Simulation summary

NiSi2 in Fm-3m, #225, free-standing [110] nanowire (d = 1.02 nm), 24 atoms per unit cell, composition Ni8Si16, T = 300 K, transport along the wire axis
functional: r²SCAN
remark: not checked against measurements
Sharvin conductance: 5.83 G₀
ballistic conductance normalised to cross-sectional area: 0.551 ×10¹⁵ S/m²
ratio of ballistic conductance per cross-sectional area to that of the bulk: 0.999
conductivity normalised by its bulk value at the same constant τ: 1.00